formula  space group  case  functional  remark  mean electron effective mass [m_e]
LiCN4H2O  P-1  two-dimensional crystal, 2 layers  r2SCAN+D3(BJ)  -  4.73
molybdic oxide-II  -  -  r2SCAN+rVV10  doubtful  1.07